rhombohedral perovskite LaAlO3, substitutional Sr on the La site adjacent to substitutional F on the O site (SrLa–FO), lowest-energy structure taken separately for each charge / hybrid DFT (HSE06) (remark: rough, as the host's stress is far from linear; the supercell may bias an open shell's anisotropy; depends on the cell's size; not checked against measurements) / lowest principal value of the elastic dipole (positive if it expands the crystal) (charge +1, Fermi level at the valence band top): -10.9 eV / middle principal value of the elastic dipole (positive if it expands the crystal) (charge +1, Fermi level at the valence band top): 0.5 eV / highest principal value of the elastic dipole (positive if it expands the crystal) (charge +1, Fermi level at the valence band top): 16.5 eV
β-Si3N4(0001) with 6.0 × 10¹⁴ Si-H and 6.0 × 10¹⁴ NH cm⁻², etch step (*N)2(*NH)SiH + HF(g) + NH3(g) → (*N)2SiHF···*NH2 + NH3(g) (HF adding across the Si-N back bond (to *NH), with NH3 as the proton's relay), 1.50 nm² surface cell / r²SCAN+rVV10 / highest occupied level of the slab (after the step, with any gaseous product gone, relative to vacuum): -5.47 eV / lowest unoccupied level of the slab (after the step, with any gaseous product gone, relative to vacuum): -0.91 eV / change in the cell's outward dipole (after the step, with any gaseous product gone, from the surface before the step): -0.27 e Å
fluorinated α-Al2O3(0001), with 10.2 F per nm², ligand transfer F* + SiCl4 → Cl* + SiFCl3, which hands Cl to a top Al atom (originally bonded to 2 O and 2 F; already with 1 Cl in place of as many F), 1.37 nm² cell / r²SCAN+rVV10 (remark: the starting surface has a lower form) / Cl-Al distance at the transition state (a bond that the reaction forms): 2.34 Å / Si-F distance at the transition state (a bond that the reaction forms): 1.92 Å / Si-Cl distance at the transition state (a bond that the reaction breaks): 2.63 Å / lower bound on the transition state's imaginary frequency: 129 cm-1
N DB with two Si back bonds near the Si3N4/GaN interfaces on the polar faces, 4.6 Å inside the a-Si3N4 layer, measured from interface 2 with the N-face (000-1) of GaN / HISS (remark: one site in one model; the defect moves or rebonds away from this site; the same calculation in HSE06 missed its lab check) / transition level above valence band of GaN (+1/0): 1.10 eV